DFT results

Rh (elemental rhodium) in Fm-3m, interstitial O (O_i), most favorable position, O 4-fold coordinated by Rh / r²SCAN / energy quantum of the softest of the three localised oxygen vibrations with the host held fixed 75 meV / O vibrational energy ħω (middle of three modes, frozen host lattice) 75 meV / vibrational quantum hν of O in a rigid host (stiffest of three modes) 75 meV